Computed values

RPBE gives an isolated Si adatom on the clean, Ti-terminated TiN(111) surface (remark: not checked against measurements; the program warned about an electronic state; the slab's magnetism may be an artefact) an adatom adsorption energy, E_ads = E(slab+atom) − E(slab) − E(atom) of -4.743 eV.